Crystal; Symmetry; Method; Result
SrIn(BF₄)F₂; P1, #1; r2SCAN+rVV10; "zz component of the Sr electric-field-gradient tensor in its principal axis system -6.56 ×10²¹ V/m²; asymmetry parameter η of the Sr EFG tensor 0.87; magnitude of the Sr quadrupole coupling constant 48.4 MHz; highest nuclear quadrupole resonance frequency of strontium 7.55 MHz; zz component of the In electric-field-gradient tensor in its principal axis system -19.8 ×10²¹ V/m²; asymmetry parameter η of the In EFG tensor 0.51"
MgCuZn₁₁; C2/m, #12; DFT (r2SCAN); "zz component of the Mg electric-field-gradient tensor in its principal axis system -0.23 ×10²¹ V/m²; asymmetry parameter η of the Mg EFG tensor 0.54; magnitude of the Mg quadrupole coupling constant 1.10 MHz; highest nuclear quadrupole resonance frequency of magnesium 0.314 MHz; zz component of the Cu electric-field-gradient tensor in its principal axis system 0.92 ×10²¹ V/m²; asymmetry parameter η of the Cu EFG tensor 0.00"
EuHI; P4/nmm; r2SCAN+rVV10; "zz component of the Eu electric-field-gradient tensor in its principal axis system 7.88 ×10²¹ V/m²; asymmetry parameter η of the Eu EFG tensor 0.00; magnitude of the Eu quadrupole coupling constant 172 MHz; highest nuclear quadrupole resonance frequency of europium 51.6 MHz; zz component of the H electric-field-gradient tensor in its principal axis system -0.059 ×10²¹ V/m²; asymmetry parameter η of the H EFG tensor 0.00"
LaMgMnSnO6; Pc; r2SCAN+U; "zz component of the Sn electric-field-gradient tensor in its principal axis system -9.00 ×10²¹ V/m²; asymmetry parameter η of the Sn EFG tensor 0.26"
SrAlOsO₆; P312, #149; DFT (r2SCAN); "zz component of the Sr electric-field-gradient tensor in its principal axis system -2.10 ×10²¹ V/m²; asymmetry parameter η of the Sr EFG tensor 0.03; magnitude of the Sr quadrupole coupling constant 15.5 MHz; highest nuclear quadrupole resonance frequency of strontium 2.58 MHz; zz component of the Al electric-field-gradient tensor in its principal axis system -0.156 ×10²¹ V/m²; asymmetry parameter η of the Al EFG tensor 0.57"
BaAs₂Te₂Se₆; P-1, #2; r2SCAN+rVV10; "zz component of the Ba electric-field-gradient tensor in its principal axis system -1.53 ×10²¹ V/m²; asymmetry parameter η of the Ba EFG tensor 0.73; magnitude of the Ba quadrupole coupling constant 8.74 MHz; highest nuclear quadrupole resonance frequency of barium 4.74 MHz; zz component of the As electric-field-gradient tensor in its principal axis system -12.6 ×10²¹ V/m²; asymmetry parameter η of the As EFG tensor 0.54"
Ba8Sn2P; C2/m; DFT (r2SCAN); "zz component of the Sn electric-field-gradient tensor in its principal axis system 8.83 ×10²¹ V/m²; asymmetry parameter η of the Sn EFG tensor 0.68; zz component of the P electric-field-gradient tensor in its principal axis system 1.99 ×10²¹ V/m²; asymmetry parameter η of the P EFG tensor 0.43"
WRuRhIr; Pmmm, #47; DFT (r2SCAN); "zz component of the Rh electric-field-gradient tensor in its principal axis system 1.11 ×10²¹ V/m²; asymmetry parameter η of the Rh EFG tensor 0.88"
Ba₂AuGa₃Ge₄; P-4m2, #115; DFT (r2SCAN); "zz component of the Ba electric-field-gradient tensor in its principal axis system -2.36 ×10²¹ V/m²; asymmetry parameter η of the Ba EFG tensor 0.58; magnitude of the Ba quadrupole coupling constant 13.4 MHz; highest nuclear quadrupole resonance frequency of barium 7.09 MHz"
HfCrC; P-62m, #189; DFT (r2SCAN); "zz component of the Hf electric-field-gradient tensor in its principal axis system 0.98 ×10²¹ V/m²; asymmetry parameter η of the Hf EFG tensor 0.21; magnitude of the Hf quadrupole coupling constant 79.9 MHz; highest nuclear quadrupole resonance frequency of hafnium 17.0 MHz; zz component of the Cr electric-field-gradient tensor in its principal axis system 1.83 ×10²¹ V/m²; asymmetry parameter η of the Cr EFG tensor 0.11"
Yb₃Cu₄Si₄; Immm, #71; DFT (r2SCAN); "zz component of the Cu electric-field-gradient tensor in its principal axis system -2.02 ×10²¹ V/m²; asymmetry parameter η of the Cu EFG tensor 0.68; magnitude of the Cu quadrupole coupling constant 10.8 MHz; highest nuclear quadrupole resonance frequency of copper 5.78 MHz"
AgTa₂F₁₂; P-1, #2; r2SCAN+rVV10; "zz component of the Ag electric-field-gradient tensor in its principal axis system -23.6 ×10²¹ V/m²; asymmetry parameter η of the Ag EFG tensor 0.09; zz component of the Ta electric-field-gradient tensor in its principal axis system -14.2 ×10²¹ V/m²; asymmetry parameter η of the Ta EFG tensor 0.38; magnitude of the Ta quadrupole coupling constant 1087 MHz; highest nuclear quadrupole resonance frequency of tantalum 230 MHz"
TlCr₅Se₈; C2/m, #12; DFT (r2SCAN); "zz component of the Tl electric-field-gradient tensor in its principal axis system -7.85 ×10²¹ V/m²; asymmetry parameter η of the Tl EFG tensor 0.41"
MnCrSbF₆; C2/c, #15; r2SCAN+U; "zz component of the Mn electric-field-gradient tensor in its principal axis system 5.07 ×10²¹ V/m²; asymmetry parameter η of the Mn EFG tensor 0.39; magnitude of the Mn quadrupole coupling constant 40.5 MHz; highest nuclear quadrupole resonance frequency of manganese 11.8 MHz; zz component of the Cr electric-field-gradient tensor in its principal axis system -3.01 ×10²¹ V/m²; asymmetry parameter η of the Cr EFG tensor 0.48"
BaMg₄Ag₂; P4₂/mnm, #136; DFT (r2SCAN); "zz component of the Ba electric-field-gradient tensor in its principal axis system 2.80 ×10²¹ V/m²; asymmetry parameter η of the Ba EFG tensor 0.47; magnitude of the Ba quadrupole coupling constant 16.0 MHz; highest nuclear quadrupole resonance frequency of barium 8.26 MHz; zz component of the Mg electric-field-gradient tensor in its principal axis system 0.92 ×10²¹ V/m²; asymmetry parameter η of the Mg EFG tensor 0.40"
La₂VZnN; P4/mmm, #123; DFT (r2SCAN); "zz component of the N electric-field-gradient tensor in its principal axis system -3.85 ×10²¹ V/m²; asymmetry parameter η of the N EFG tensor 0.00; magnitude of the N quadrupole coupling constant 1.90 MHz; highest nuclear quadrupole resonance frequency of nitrogen 1.43 MHz"
Ca₅Ga₂N₄; Cmce, #64; DFT (r2SCAN); "zz component of the Ga electric-field-gradient tensor in its principal axis system 11.7 ×10²¹ V/m²; asymmetry parameter η of the Ga EFG tensor 0.36; magnitude of the Ga quadrupole coupling constant 48.5 MHz; highest nuclear quadrupole resonance frequency of gallium 24.8 MHz"
Rb₂FeGeF₆; Immm, #71; r2SCAN+U; "zz component of the Rb electric-field-gradient tensor in its principal axis system -0.53 ×10²¹ V/m²; asymmetry parameter η of the Rb EFG tensor 0.03; magnitude of the Rb quadrupole coupling constant 1.70 MHz; highest nuclear quadrupole resonance frequency of rubidium 0.851 MHz; zz component of the Fe electric-field-gradient tensor in its principal axis system 20.4 ×10²¹ V/m²; asymmetry parameter η of the Fe EFG tensor 0.10"
Li₂RhSi₂; R-3m, #166; DFT (r2SCAN); "zz component of the Si electric-field-gradient tensor in its principal axis system 4.16 ×10²¹ V/m²; asymmetry parameter η of the Si EFG tensor 0.00"
AgIn₅Se₈; P-42m, #111; r2SCAN+rVV10; "zz component of the Ag electric-field-gradient tensor in its principal axis system -0.60 ×10²¹ V/m²; asymmetry parameter η of the Ag EFG tensor 0.00"
Cs₂CdBiH; P2₁/m, #11; r2SCAN+rVV10; "zz component of the H electric-field-gradient tensor in its principal axis system 0.46 ×10²¹ V/m²; asymmetry parameter η of the H EFG tensor 0.06; magnitude of the H quadrupole coupling constant 0.032 MHz; highest nuclear quadrupole resonance frequency of hydrogen 0.024 MHz"
C₅H₁₁CuNO₇S; P2₁, #4; r2SCAN+rVV10; "zz component of the N electric-field-gradient tensor in its principal axis system -6.95 ×10²¹ V/m²; asymmetry parameter η of the N EFG tensor 0.58; magnitude of the N quadrupole coupling constant 3.44 MHz; highest nuclear quadrupole resonance frequency of nitrogen 3.07 MHz; zz component of the Cu electric-field-gradient tensor in its principal axis system -15.0 ×10²¹ V/m²; asymmetry parameter η of the Cu EFG tensor 0.11"
Cu3GaTe4; Pmn21; r2SCAN+rVV10; "zz component of the Ga electric-field-gradient tensor in its principal axis system -0.39 ×10²¹ V/m²; asymmetry parameter η of the Ga EFG tensor 0.00; magnitude of the Ga quadrupole coupling constant 1.61 MHz; highest nuclear quadrupole resonance frequency of gallium 0.807 MHz"
RbIrF₆; R-3m, #166; DFT (r2SCAN); "zz component of the Rb electric-field-gradient tensor in its principal axis system 2.25 ×10²¹ V/m²; asymmetry parameter η of the Rb EFG tensor 0.00; magnitude of the Rb quadrupole coupling constant 7.25 MHz; highest nuclear quadrupole resonance frequency of rubidium 3.62 MHz; zz component of the F electric-field-gradient tensor in its principal axis system 17.1 ×10²¹ V/m²; asymmetry parameter η of the F EFG tensor 0.28"
FeV₂Se₅; Cmcm, #63; r2SCAN+rVV10; "zz component of the Fe electric-field-gradient tensor in its principal axis system 5.60 ×10²¹ V/m²; asymmetry parameter η of the Fe EFG tensor 0.21; zz component of the V electric-field-gradient tensor in its principal axis system -2.34 ×10²¹ V/m²; asymmetry parameter η of the V EFG tensor 0.24; magnitude of the V quadrupole coupling constant 2.94 MHz; highest nuclear quadrupole resonance frequency of vanadium 0.627 MHz"
RbAg₂AsCl₈; P-1, #2; r2SCAN+rVV10; "zz component of the As electric-field-gradient tensor in its principal axis system 2.83 ×10²¹ V/m²; asymmetry parameter η of the As EFG tensor 0.57; magnitude of the As quadrupole coupling constant 21.3 MHz; highest nuclear quadrupole resonance frequency of arsenic 11.2 MHz"
Ba₆Si₅N₂; Pmmn, #59; DFT (r2SCAN); "zz component of the N electric-field-gradient tensor in its principal axis system 1.72 ×10²¹ V/m²; asymmetry parameter η of the N EFG tensor 0.60; magnitude of the N quadrupole coupling constant 0.849 MHz; highest nuclear quadrupole resonance frequency of nitrogen 0.764 MHz"
SrAgSn; Imm2, #44; DFT (r2SCAN); "zz component of the Ag electric-field-gradient tensor in its principal axis system 17.5 ×10²¹ V/m²; asymmetry parameter η of the Ag EFG tensor 0.07; zz component of the Sn electric-field-gradient tensor in its principal axis system 17.4 ×10²¹ V/m²; asymmetry parameter η of the Sn EFG tensor 0.00"
Cs₂LiTaSe₄; Fddd, #70; r2SCAN+rVV10; "zz component of the Cs electric-field-gradient tensor in its principal axis system 2.66 ×10²¹ V/m²; asymmetry parameter η of the Cs EFG tensor 0.04; magnitude of the Cs quadrupole coupling constant 0.220 MHz; highest nuclear quadrupole resonance frequency of cesium 0.047 MHz; zz component of the Li electric-field-gradient tensor in its principal axis system -0.047 ×10²¹ V/m²; asymmetry parameter η of the Li EFG tensor 0.35"
Cu₆AgAu₅; Cmmm, #65; DFT (r2SCAN); "zz component of the Ag electric-field-gradient tensor in its principal axis system 3.87 ×10²¹ V/m²; asymmetry parameter η of the Ag EFG tensor 0.19"
Ca₂Pt₃In; R-3m, #166; DFT (r2SCAN); "zz component of the Ca electric-field-gradient tensor in its principal axis system -0.13 ×10²¹ V/m²; asymmetry parameter η of the Ca EFG tensor 0.00; magnitude of the Ca quadrupole coupling constant 0.130 MHz; highest nuclear quadrupole resonance frequency of calcium 0.028 MHz; zz component of the In electric-field-gradient tensor in its principal axis system -12.4 ×10²¹ V/m²; asymmetry parameter η of the In EFG tensor 0.00"
Ti₄CBi₂; I4/mmm, #139; DFT (r2SCAN); "zz component of the C electric-field-gradient tensor in its principal axis system -0.50 ×10²¹ V/m²; asymmetry parameter η of the C EFG tensor 0.13; zz component of the Bi electric-field-gradient tensor in its principal axis system -2.14 ×10²¹ V/m²; asymmetry parameter η of the Bi EFG tensor 0.18; magnitude of the Bi quadrupole coupling constant 21.8 MHz; highest nuclear quadrupole resonance frequency of bismuth 3.63 MHz"